DFT results

formula & space group & case & method & remark & calculated energy gap [eV] \\
\hline
Sn2Se3Te & P-3m1 & - & r2SCAN & - & 0.00 \\
In5GaSe6 & - & two-dimensional crystal & HSE06@PBE & - & 2.15 \\
ordered Cs0.5Li0.5TaO3 & No. 225 & - & HSE06@PBE & - & 3.90 \\
SnGeSb4Te8 & Cm & - & PBEsol & doubtful: the gap is so narrow that the bands may be crossed or inverted & 0.03 \\